Computed values

crystal  symmetry  case  functional  remark  result
Co3Ni2Ag  #164  on the lattice of Co3Ni2Cu  PW91  -  density of states within about 0.2 eV of the Fermi energy 1.069 states/eV per atom; degree of spin polarisation around EF -69.77 %; largest single-site spin moment (m_max) 1.705 Bohr magnetons
TaWMoP3  #38  -  r2SCAN+rVV10+SOC  -  density of states within about 0.2 eV of the Fermi energy 0.399 states/eV per atom
TiGe  P63/mmc  -  DFT (LDA)  -  density of states within about 0.2 eV of the Fermi energy 0.297 states/eV per atom; mean magnitude of the group velocity on the Fermi surface 3.019 10⁵ m/s
Cu2AuBi  #216  -  revPBE  doubtful: the k-mesh, or the interpolation on it, may be too coarse  density of states within about 0.2 eV of the Fermi energy 0.465 states/eV per atom; mean magnitude of the group velocity on the Fermi surface 7.248 10⁵ m/s
MoReS4  -  free-standing 2D crystal  DFT (r2SCAN)  -  density of states within about 0.2 eV of the Fermi energy 0.467 states/eV per atom
W3GeSn5  #42  -  DFT (r2SCAN)  -  density of states within about 0.2 eV of the Fermi energy 0.206 states/eV per atom
ordered Ta1.5Nb1.5Pb  #155  -  DFT (LDA)  -  density of states within about 0.2 eV of the Fermi energy 1.229 states/eV per atom
ZrN  Fm-3m  on the lattice of TiN  DFT (PBEsol)  -  density of states within about 0.2 eV of the Fermi energy 0.256 states/eV per atom; mean magnitude of the group velocity on the Fermi surface 12.29 10⁵ m/s
RuNiSi4  #166  -  DFT (PBE)  -  density of states within about 0.2 eV of the Fermi energy 0.353 states/eV per atom
Nb2AlC MAX phase  P63/mmc  -1.5% biaxial strain in the (0001) plane  DFT (PBE)  -  density of states within about 0.2 eV of the Fermi energy 0.395 states/eV per atom; energy difference ΔE with respect to the unstrained lattice 6.808 meV/atom; average of the two in-plane principal stresses (tension taken as positive) -4.973 GPa
La2AgZnSb4  #115  -2% biaxial strain in the (001) plane  DFT (r2SCAN)  -  density of states within about 0.2 eV of the Fermi energy 0.194 states/eV per atom; energy difference ΔE with respect to the unstrained lattice 7.728 meV/atom; average of the two in-plane principal stresses (tension taken as positive) -2.373 GPa
YAu  #221  on the lattice of YCu  DFT (r2SCAN)  -  density of states within about 0.2 eV of the Fermi energy 0.503 states/eV per atom; mean magnitude of the group velocity on the Fermi surface 7.105 10⁵ m/s